According to r2SCAN+rVV10, the etch step (*O)3Si(OH) + HF(g) → (*O)3SiF + H2O(g) (HF replacing OH, with a neighbouring group of the surface as the proton's relay) on silanol-terminated alpha-cristobalite SiO2 (101) surface, 4.9 OH nm⁻², all single silanols (1.63 nm² cell) (remark: this method missed its lab check on barriers) has an E_a from the adsorbed state of 1.75 eV, a transition-state energy vs. reactants at infinite separation of 1.03 eV and an E_a,rev (from the adsorbed products) of 1.56 eV.
At the r2SCAN+rVV10 level, the reaction SiCl2(g) + H* → SiHCl2* (insertion in a surface bond) at a surface Ge atom next to Si on H-passivated Si(001)-(2×1) (2.36 nm² cell) (remark: not checked against measurements) shows an E_a from the adsorbed state of 0.63 eV, a saddle-point energy relative to the separated reactants of -0.01 eV, a reverse barrier height E_b,rev of 2.16 eV and an overall reaction barrier, maximum energy rise from any state to a subsequent state of 0.63 eV.
According to r2SCAN+rVV10, the reaction WF6 → WF5* + F* on amorphous Al2O3 with 7.2×10¹⁴ OH/cm² (1.11 nm² cell) (remark: this method missed its lab check on barriers; a higher saddle may lie on the way; includes a surface proton's move; one patch of a glass that a learned potential made; other bonds change too; the saddle may be that of another motion; the slab has a lower form) has an activation barrier relative to the adsorbed state of 0.51 eV.
At the r2SCAN+rVV10 level, the reaction BH3(g) + H* → BH2* + H2(g) (exchange with a surface group; the two bonds swap partners) at a surface Si atom on H-passivated Si(111) (1.15 nm² cell) (remark: not checked against measurements; a higher saddle may lie on the way; no saddle was found) shows an E_a from the adsorbed state of 0.83 eV.
At the optB88-vdW//r2SCAN+rVV10 level, the reaction N-H* + SiH3Cl → N-SiH3* + HCl on a-Si3N4 slab terminated by NH2 (4.3 nm⁻²) and NH (4.3 nm⁻²) (1.16 nm² cell) (remark: r2SCAN+rVV10 missed its lab check on barriers; its edge-sharing tetrahedra may be unusually reactive; one patch of a glass that a learned potential made; the slab has a lower form) shows an activation barrier relative to the adsorbed state of 0.67 eV and an E_TS − E(separated reactants) of -0.22 eV.
According to PBE0-D3(BJ) on r2SCAN+rVV10 geometries, the reaction Si-O + H2 → Si-H + H-O of one molecule with one Si-O bond in OSG (SiCOH) with one methyl group per three Si atoms (modeled as Si30C10O55H30) (at the bond with the lowest transition state found) (remark: barely checked against measurements; the glass is a bond-switching model; probably about 0.2 eV too low, to judge by coupled cluster on molecules) has a ΔE‡ relative to the molecule's lowest minimum beside the bond of 2.17 eV.
At the rev-vdW-DF2//r2SCAN+rVV10 level, the reaction Ge-H* + InMe3 → Ge-InMe2* + CH4 (ligand exchange on a hydrogen-ended surface) on dimerized Ge(100)-(2×1), θ(H) = 1 ML, one H on every dimer atom (1.28 nm² cell) (remark: not checked against measurements) shows an E_a from the adsorbed state of 0.78 eV, a saddle-point energy relative to the separated reactants of 0.31 eV, an activation energy of the reverse reaction starting from the adsorbed products of 1.90 eV and an effective energy barrier including the desorption step (largest climb from any state to any later state) of 0.78 eV.
According to r2SCAN+rVV10, the reaction SiCl2(g) → SiCl2* (addition to dangling bonds; one Si atom bonds to the bare site) at a bare C atom at a step's edge on otherwise H-terminated 4H-SiC(0001) with bilayer steps (a neighbouring C bears H, 2.62 nm² cell) (remark: this method missed its lab check on barriers; no saddle was found; the barrier from the intact adsorbed state is unknown) has an energy barrier measured from the start of the path of 0.00 eV.
According to r2SCAN+rVV10, the reaction CF3C2H4SH → C3H4F3S* + H* (by S-H scission) on bare Cu(111) (0.88 nm² cell) (remark: this method missed its lab check on barriers) has an activation barrier relative to the adsorbed state of 0.39 eV and an E_TS − E(separated reactants) of -0.59 eV.
According to rev-vdW-DF2//r2SCAN+rVV10, the reaction SiMe3Cl → SiC3H9* + Cl* (SiMe3Cl = chlorotrimethylsilane) on Mo (110), bare (1.12 nm² cell) (remark: r2SCAN+rVV10 missed its lab check on barriers) has an activation barrier relative to the adsorbed state of 0.37 eV and an E_TS − E(separated reactants) of -0.32 eV.